First-principles data

[Mo(OH)(H<sub>2</sub>O)<sub>5</sub>]²⁺ complex in water, octahedral, quartet by B3LYP-D4/C-PCM with 12 explicit outer waters => mean Mo–OH bond distance 2.063 Å, average molybdenum–water bond length 2.159 Å, average number of hydrogen bonds donated to outer-sphere water molecules 10.3, mean number of HOH···solute hydrogen bonds from the outer waters 4.3